Simulation summary

In$_{2}$Al$_{3}$GaP$_{4}$As$_{2}$ (C2)
functional: HSE
computed band gap: 2.04 eV

TaMo$_{3}$CN (Imm2)
functional: r²SCAN
volume: 12.5 Å³/atom

Ag$_{9}$Cu$_{3}$Sn$_{4}$ (Pm)
functional: r²SCAN
lattice constant a: 5.944 Å
lattice constant b: 4.682 Å
lattice constant c: 10.17 Å

CsAgSnCl$_{6}$ (P312), (11$\bar{2}$0) facet, thickness t = 13.6 Å
functional: HSEsol
computed smallest direct gap: 3.005 eV

CdZn$_{2}$S$_{3}$ (Imm2), (1 0 0) facet, thickness t = 3.9 Å
functional: PET-MAD-S 1.6 (machine-learned potential)
surface energy: 0.41 J/m2

Rb$_{2}$MoBr$_{5}$I (I4mm)
functional: r²SCAN
lattice constant a: 7.466 Å
lattice constant c: 11.31 Å

Sc$_{4}$GeO$_{8}$ (C2/m), (1 0 0) facet, thickness t = 10.1 Å
functional: HSE
mean distance to the nearest neighbour: 1.930 Å
distance between the film's outermost nuclei: 7.734 Å
shortest distance between two atoms: 1.737 Å

Pt$_{5}$Ge$_{2}$ (C2/c), (1 0 0) facet, thickness t = 10.7 Å
functional: HISS
work function: 5.09 eV

Zr$_{2}$GaC (R3m), (11$\bar{2}$0) facet, thickness t = 8.2 Å
functional: r2SCAN+SOC
density of states within about 0.2 eV of the Fermi level: 0.571 states/eV per atom

CoPt$_{2}$Ni$_{4}$, (100) film, ~8 Å thick, indexed on the ordered crystal's axes, outermost Pt replaced by Pd
functional: PBEsol+DMFT
largest lasting moment of a d shell in the paramagnet: 1.706 μB
largest instantaneous moment of a d shell: 1.930 μB
mass enhancement of the quasiparticles: 3.959

magnesium germanium nitride (MgGeN$_{2}$) (P2$_{1}$/c), (0 0 1) facet, thickness t = 8.3 Å
functional: DFT-LDA
electron affinity: 3.91 eV

BaIr2Sn2 (I4/mmm), (100) surface, 6.7 Å film
functional: GGA-PBEsol
mean distance to the nearest neighbour: 2.723 Å
distance between the film's outermost nuclei: 4.889 Å
shortest distance between two atoms: 2.526 Å

RhCoCuAl$_{3}$ (C2)
functional: vdW-DF-cx
density of states within about 0.4 eV of the Fermi level: 0.463 states/eV per atom

In$_{3}$Ga$_{4}$PAs$_{6}$ (P1)
functional: HSE
computed widest gap near the Fermi level: 0.909 eV
computed gap between filled and empty levels: 0.909 eV

SrCaHgP$_{2}$ (Cmc2$_{1}$), yttrium atom occupying a strontium lattice site, substitution level 1/6
functional: HSE
computed widest gap near the Fermi level: 0.943 eV
computed gap between filled and empty levels: 0.000 eV

Ti2CuAlPt (Amm2)
functional: GGA-PBEsol
density: 8.793 g/cm³
mean distance to the nearest neighbour: 2.656 Å
lattice constant a: 3.815 Å
lattice constant b: 3.787 Å
lattice constant c: 19.94 Å
mean distance from Al to its 12 nearest neighbours: 2.748 Å

rhombohedral divanadium trioxide
functional: r2SCAN+D3(BJ)
density of states within about 0.4 eV of the Fermi level: 0.482 states/eV per atom
spin polarisation near the Fermi level: 99.17 %
largest spin moment on one atom: 1.660 μB
experiment: ordered moment 1.2 μB (for V)

Cu$_{5}$Si$_{2}$S$_{7}$ (P1), silver atom occupying a copper lattice site (site 3 of 3), substitution level 1/10
functional: GGA-PBEsol
substitution energy: 0.60 eV

AlB$_{5}$N$_{6}$ (C2), (1 0 0) facet, thickness t = 4.0 Å
functional: r2SCAN+rVV10
remark: doubtful: it includes the strain energy of another functional's geometry
surface energy: 2.85 J/m2

La2Ni2AsP (P-6m2)
functional: HSE
computed band gap: 0.00 eV

Y$_{4}$SiGeS$_{2}$ (I$\bar{4}$m2)
functional: SG4
density of states within about 0.2 eV of the Fermi level: 0.218 states/eV per atom

Cd$_{4}$Hg$_{2}$Se$_{5}$Te (P3m1), gallium atom occupying a cadmium lattice site (site 4 of 4), substitution level 1/16
functional: r²SCAN
lattice constant a: 4.408 Å
lattice constant c: 21.44 Å
mean distance from the doped site to its 4 nearest neighbours: 2.497 Å
change in volume per atom: -0.210 %

Pd$_{2}$Ge (P31m), gold atom occupying a palladium lattice site (11-fold site), substitution level 1/18
functional: r²SCAN
lattice constant a: 6.688 Å
lattice constant c: 3.516 Å
mean distance from the doped site to its 11 nearest neighbours: 2.834 Å
change in volume per atom: 0.862 %

1T-titanium disulphide
functional: DFT-LDA
density of states within about 0.4 eV of the Fermi level: 0.264 states/eV per atom